First-principles data

NaAlBiSb3 in Pnma, (103) surface by r2SCAN+rVV10 => surface energy σ 0.59 J m⁻²
manganese gallium aluminum silicide (Mn2GaAlSi2) in P4mm, No. 99, (102) face, no spin by DFT (r2SCAN) (remark: may be polar) => surface energy σ 2.25 J m⁻²
LiSnSb in P4/nmm, (100) surface by DFT (r2SCAN) => surface energy σ 0.35 J m⁻²
TiRuO4 in Cmmm, (310) surface by DFT (r2SCAN) => surface energy σ 1.19 J m⁻²
sodium aluminum sulfide (NaAlS2) in Pbca, No. 61, (001) face by r2SCAN+rVV10 => surface energy σ 0.68 J m⁻²
niobium iridium silicide (Nb6IrSi) in P-4m2, No. 115, (112) face by DFT (r2SCAN) => surface energy σ 2.54 J m⁻²
K2PrSbS4 (11-3) in P21, No. 4 by r2SCAN+rVV10 => surface energy σ 0.44 J m⁻²
BaLa2Si2S2 in R-3m, (10-17) surface by DFT (r2SCAN) => surface energy σ 0.57 J m⁻²
niobium nitride (Nb6N7) in R-3, No. 148, (02-21) face by DFT-PBEsol => surface energy σ 1.76 J m⁻²
intermetallic KCaAu10 (011) in Pmmm, No. 47 by DFT (r2SCAN) => surface energy σ 0.78 J m⁻²
copper beryllium telluride (Cu2Be13Te14) in R3m, No. 160, (0001) face by r2SCAN+rVV10 (remark: may be polar) => surface energy σ 0.83 J m⁻²
CuAl3P2Se2 (001) in P-4m2, No. 115 by r2SCAN+rVV10 (remark: may be polar) => surface energy σ 1.36 J m⁻²
orthorhombic calcium titanate (100) in Pnma, No. 62 by DFT (r2SCAN) => surface energy σ 1.15 J m⁻²
Zn3BeSi2O8 in C2, (110) surface by DFT (r2SCAN) => surface energy σ 1.07 J m⁻²
titanium silicide (Ti5Si4) in Pnma, No. 62, (010) face by DFT (r2SCAN) => surface energy σ 1.91 J m⁻²
intermetallic MnNi4Ga3 (01-18) in R-3m, No. 166 by DFT (r2SCAN) => surface energy σ 1.42 J m⁻²
Al7O3N5 in R3m, (01-12) surface by DFT (r2SCAN) (remark: may be polar) => surface energy σ 2.40 J m⁻²
rubidium bismuth antimonide (RbBiSb) in C2/m, No. 12, (100) face by DFT (r2SCAN) => surface energy σ 0.17 J m⁻²
zinc iridium selenide (ZnIr2Se4) in Fd-3m, No. 227, (100) face by r2SCAN+rVV10 => surface energy σ 1.11 J m⁻²
Ag2NOF7 (21-2) in P1, No. 1 by r2SCAN+rVV10 => surface energy σ 0.22 J m⁻²
Au6SnGe3Si6P12 (40-41) in R3m, No. 160 by DFT (r2SCAN) (remark: may be polar) => surface energy σ 0.92 J m⁻²
potassium magnesium scandium sulfide (KMg2ScS4) in P-3m1, No. 164, (0001) face by DFT (r2SCAN) => surface energy σ 0.62 J m⁻²
palladium gallium oxide (Pd2Ga2O7) in C2/m, No. 12, (40-3) face by DFT (r2SCAN) => surface energy σ 0.97 J m⁻²
Fe3Ge4Sb3 in Im-3m, (110) surface by DFT (r2SCAN) (remark: may be polar) => surface energy σ 0.78 J m⁻²